First-principles data

* complex of MoO2ClF with AlCl2F formed when MoO2F2 and AlCl3 exchange ligands in the gas phase, singlet state: ωB97X-D3(BJ) distance between the Al and F atoms that become bonded in the reaction 1.73 Å, Al-F Mayer bond order (bond formed by the reaction) 0.78
* intermediate in the gas-phase ligand-exchange reaction MoF<sub>5</sub> + Al(CH<sub>3</sub>)<sub>3</sub> → Mo(CH<sub>3</sub>)F<sub>4</sub> + Al(CH<sub>3</sub>)<sub>2</sub>F, doublet, with both the old and the new bonds, off the path: ωB97X-D3(BJ) distance between the Al and F atoms that become bonded in the reaction 1.73 Å, Al-F Mayer bond order (bond formed by the reaction) 0.72
* gaseous AlF3(NMe3): PBE0-D3(BJ) Al-F internuclear separation (center-ligand) 1.661 Å, Al-N internuclear separation (center-ligand) 1.984 Å, IAO net atomic charge on the central aluminum atom 1.61 e, central-atom Al charge from Bader charge analysis 2.56 e
* post-reaction complex for the gas-phase ligand metathesis HfF<sub>4</sub> + AlI<sub>3</sub> → HfF<sub>3</sub>I + AlFI<sub>2</sub>, singlet: ωB97X-D3(BJ) distance between the Al and F atoms that become bonded in the reaction 1.79 Å, Al-F Mayer bond order (bond formed by the reaction) 0.65
* post-reaction complex for the gas-phase ligand metathesis MoOF<sub>4</sub> + Al(CH<sub>3</sub>)<sub>3</sub> → MoO(CH<sub>3</sub>)F<sub>3</sub> + Al(CH<sub>3</sub>)<sub>2</sub>F, singlet: ωB97X-V distance between the Al and F atoms that become bonded in the reaction 1.80 Å, Al-F Mayer bond order (bond formed by the reaction) 0.60
* reactant complex (RC) for the ligand-exchange reaction IrF<sub>6</sub> + Al(C<sub>2</sub>H<sub>5</sub>)<sub>3</sub> → Ir(C<sub>2</sub>H<sub>5</sub>)F<sub>5</sub> + Al(C<sub>2</sub>H<sub>5</sub>)<sub>2</sub>F in the gas phase, quartet: ωB97X-D3(BJ) distance between the Al and F atoms that become bonded in the reaction 1.89 Å, Al-F Mayer bond order (bond formed by the reaction) 0.51
* transition state for the gas-phase ligand-exchange reaction WF<sub>6</sub> + Al(CH<sub>3</sub>)<sub>2</sub>Cl → WClF<sub>5</sub> + Al(CH<sub>3</sub>)<sub>2</sub>F, singlet path, step 1 of 2: ωB97X-D3(BJ) distance between the Al and F atoms that become bonded in the reaction 2.00 Å, Al-F Mayer bond order (bond formed by the reaction) 0.31
* intermediate in the gas-phase ligand-exchange reaction TaF<sub>5</sub> + AlI<sub>3</sub> → TaF<sub>4</sub>I + AlFI<sub>2</sub>, singlet, with both the old and the new bonds: ωB97X-D3(BJ) distance between the Al and F atoms that become bonded in the reaction 1.80 Å, Al-F Mayer bond order (bond formed by the reaction) 0.62